First-principles data

Task: estimate the LDA result for the (11-20) surface plane of CuPt-ordered In0.5Ga0.5Sb (6.7 Å film).
Answer: E_vac − E_VBM 4.76 eV

Task: estimate the GGA-PBE result for a (110)-oriented slab of HgTe (about 7 Å thick, with Se for the outermost Te).
Answer: E_vac − E_VBM 5.38 eV